## AgTlSe [Pnma, no. 62]
DFT-LDA results
calculated band gap: 0.47 eV

## SrCuAgGeS3Se [P1, no. 1], under 2 GPa pressure
BEEF-vdW results
mean atomic volume: 22.1 A^3/atom

## ordered Mg0.25Zn0.75O [P-43m, no. 215], under uniaxial strain of -4.5% in the [001] direction
PBEsol on HSE06 bands with spin–orbit coupling results
directionally averaged electron mobility at 300 K: 233.5 cm²/Vs
electron mobility along the stress direction at 300 K: 230.7 cm²/Vs
average electron mobility perpendicular to the stress at 300 K: 234.9 cm²/Vs

## Nb3MoW [Cmcm, no. 63]
HSEsol results
mean atomic volume: 16.5 A^3/atom

## NiIr5 [P-6m2, no. 187]
vdW-DF-cx results
calculated band gap: 0.00 eV

## MgZrZn [P4/nmm]
BLYP results
lowest zone-centre optic mode frequency (negative when imaginary): 62.17 1/cm

## Rh2ZnGe [P4/mmm]
HSE12s results
mean atomic volume: 13.4 A^3/atom

## V6WSn [Pm-3]
DFT-LDA results
mean atomic volume: 14.0 A^3/atom

## Ga3YN4 [R3m]
r2SCAN meta-GGA results
static k value: 12.3

## ordered Cd0.5Zn0.5Se0.25Te0.75 [R3m, no. 160]
HSE06 hybrid DFT results
calculated smallest valence-to-conduction band gap at the same k-point: 1.061 eV
orientationally averaged effective hole mass (harmonic average): 0.266 m0

## TaZn [P4/mmm, no. 123]
OFR2 results
mean atomic volume: 15.6 A^3/atom

## AlN [Fm-3m, no. 225], -3.6% (001) biaxial strain
MEAM (force field) results
strain energy: 43.48 meV/atom
mean biaxial stress (tension positive): -24.80 GPa

## Mg2Hg2TeSe3 [Fmm2]
B3LYP+SOC results
calculated band gap: 1.38 eV

## BaRhInSn [R3m, no. 160]
PET-OMat-S (machine-learned potential) results
lowest zone-centre optic mode frequency (negative when imaginary): 70.91 1/cm

## MgZn2SSe2 [I-4m2, no. 119]
BEEF-vdW results
C13: 44.00 GPa
C33: 76.48 GPa
C44: 29.60 GPa
polycrystalline Poisson's ratio ν (Hill average): 0.313
polycrystalline longitudinal sound velocity: 4.598 km s⁻¹
S-wave velocity of the polycrystalline material: 2.398 km s⁻¹

## ScTiAl4 [F-43m, no. 216]
HSE06 hybrid DFT results
density of states within about 0.2 eV of the Fermi energy: 0.360 states/eV per atom
Hill-averaged shear modulus GH: 90.51 GPa
modulus of elasticity (Hill average): 211.7 GPa
C11: 237.3 GPa
C12: 41.44 GPa
C44: 85.88 GPa

## Mg6Ir2Rh [P-3m1, no. 164]
SCAN+rVV10 results
mean atomic volume: 15.9 A^3/atom

## In3Sn2 [P-3m1]
DFT-LDA results
remark: without LO-TO splitting
highest-frequency Γ mode without LO–TO splitting: 122 1/cm

## Ca2SeH2 [P-3m1]
BEEF-vdW results
C13: 26.03 GPa
C33: 85.50 GPa
C44: 33.48 GPa
polycrystalline Poisson's ratio ν (Hill average): 0.215
polycrystalline longitudinal sound velocity: 5.369 km s⁻¹
S-wave velocity of the polycrystalline material: 3.234 km s⁻¹

## Nb2Fe3Co [R-3m, no. 166]
DFT (PBEsol) results
S-wave velocity of the polycrystalline material: 3.609 km s⁻¹
Debye temperature from elastic constants: 517.5 K

## InCuSn [F-43m, no. 216]
OFR2 results
calculated band gap: 0.00 eV

## AlCl3 [R-3c, no. 167]
DFT (PBEsol) results
calculated band gap: 3.37 eV

## Ta3Cu [Cmmm, no. 65]
r2SCAN meta-GGA results
ρ_calc: 15.21 g/cm3
⟨dNN⟩: 2.705 Å
unit-cell edge length a: 3.477 Å
unit-cell edge length b: 4.335 Å
lattice parameter c: 8.783 Å
mean Ta-site bond distance (CN = 14): 2.995 Å

## GeSi4C [Cm, no. 8]
DFT-LDA results
lowest zone-centre optic mode frequency (negative when imaginary): 106.3 1/cm